Calculated properties

formula	symmetry	system	theory	remark	formation energy E$_{f}$ [eV]
CuSrP	No. 194	neutral Cu vacancy (VCu), 24-atom simulation cell, with respect to the elemental phases	MACE-MPA-0 (machine-learned potential)	-	0.5
ordered Zr$_{0.2}$Ti$_{0.8}$N	No. 87	neutral N vacancy (VN) (next to 5 Ti and 1 Zr), 30-atom simulation cell, with respect to the elemental phases	LDA	doubtful: it includes the strain energy of another functional's geometry	3.6
ordered Cd$_{0.25}$Hg$_{0.75}$Te	No. 25	neutral Hg vacancy (VHg) (site 2 of 4), 32-atom simulation cell, with respect to the elemental phases	PET-OMAD-S (machine-learned potential)	-	1.6
C15 Zn$_{2}$Zr	-	neutral antisite Zn on the Zr sublattice (ZnZr), zinc-rich, 24 atoms/cell	PET-MAD-S 1.6 (machine-learned potential)	-	-0.5